Calculated properties

When the (100) surface of Rb2PdH4 (P42/mnm) (5.8 Å film) is calculated with r2SCAN+D3(BJ), the valence band maximum below the vacuum level is 4.49 eV.
When the (11-20) face of AsGa2In2N3 (R3m, No. 160) (3.5-Å-thick slab) is calculated with rev-vdW-DF2, the valence band maximum below the vacuum level is 5.59 eV.
We ran r²SCAN on the (10-11) surface of Hf2CN4 (P-3m1) (5.7 Å film) and found that its valence band maximum below the vacuum level is 5.81 eV.
We ran mTASK on the (010) face of BiLaO2Se (P21/m, No. 11) (6.1-Å-thick slab) and found that its valence band maximum below the vacuum level is 4.24 eV.
We ran r2SCAN+D3(BJ) on the (100) face of AgCd2GaO4 (I-42m, No. 121) (12.8-Å-thick slab) and found that its valence band maximum below the vacuum level is 6.76 eV.
We ran r²SCAN on the (001) face of Ba2N3P (P-1, No. 2) (18.8-Å-thick slab) and found that its valence band maximum below the vacuum level is 3.23 eV.
When the (100) face of BiCa2CdSb (Cmc21, No. 36) (9.3-Å-thick slab) is calculated with r²SCAN, the valence band maximum below the vacuum level is 4.10 eV.
We ran HISS on a neutral S vacancy (6-fold site) in a sheet of Bi2CaS4 (28 atoms per supercell) (remark: doubtful) and found that its valence band maximum below the vacuum level is 5.54 eV.
When the (100) face of BeNaP (P4/nmm, No. 129) (13.1-Å-thick slab) is calculated with sX-LDA, the valence band maximum below the vacuum level is 4.05 eV.
We ran rSCAN on the (001) face of HgKSe (C2/m, No. 12) (21.7-Å-thick slab) and found that its valence band maximum below the vacuum level is 3.47 eV.
We ran r2SCAN+rVV10 on the (010) face of NiV2O6 (nickel(II) metavanadate) (Amm2, No. 38) (8.0-Å-thick slab) and found that its valence band maximum below the vacuum level is 7.08 eV.
We ran r²SCAN on the (100) face of AgBaBi (P4/nmm, No. 129) (7.5-Å-thick slab) and found that its valence band maximum below the vacuum level is 3.47 eV.
When a two-dimensional crystal of CoCl3 (cobaltic chloride) (P-31m, No. 162) (4-layer slab) is calculated with r2SCAN+rVV10, the valence band maximum below the vacuum level is 7.10 eV.
When the (11-20) face of AuBa2P (R-3m, No. 166) (18.5-Å-thick slab) is calculated with HSE06, the valence band maximum below the vacuum level is 3.47 eV.
We ran HISS on the (010) face of wolframite-type magnesium molybdate (11.4-Å-thick slab) and found that its valence band maximum below the vacuum level is 8.66 eV.
We ran GGA-PBEsol on the (110) face of fergusonite lutetium orthoniobate (4.7-Å-thick slab) and found that its valence band maximum below the vacuum level is 6.59 eV.
When the (100) face of As2InRbZn (C2/m, No. 12) (20.2-Å-thick slab) is calculated with GGA-PBEsol, the valence band maximum below the vacuum level is 3.74 eV.
When the (110) surface of Rb2VF2Cl4 (C2/m) (22.4 Å film) is calculated with r²SCAN, the valence band maximum below the vacuum level is 6.34 eV.
When the (010) face of ClLuMoO4 (P-1, No. 2) (11.9-Å-thick slab) is calculated with LDA, the valence band maximum below the vacuum level is 8.23 eV.
When the (010) face of Fe2P2O7 (iron(II) diphosphate) (C2/m, No. 12) (11.9-Å-thick slab) is calculated with HSE06 (remark: doubtful: the cells may differ in a second way, such as a distortion that only some of them made, so their differences needn't come from the stated change), the valence band maximum below the vacuum level is 5.66 eV.
We ran r2SCAN+D3(BJ) on a sheet of Zr2TiS4Se2 (Cm) (2 layers) (remark: doubtful) and found that its valence band maximum below the vacuum level is 6.09 eV.
We ran HISS on the (11-20) face of KScSe2 (R-3m, No. 166) (9.9-Å-thick slab) and found that its valence band maximum below the vacuum level is 5.16 eV.
We ran HSE12s on the (010) face of CaCuTe3Y (P21/m, No. 11) (6.3-Å-thick slab) and found that its valence band maximum below the vacuum level is 4.60 eV.
When the (010) surface of Lu2S2Te (Immm) (7.8 Å film) is calculated with LDA, the valence band maximum below the vacuum level is 5.62 eV.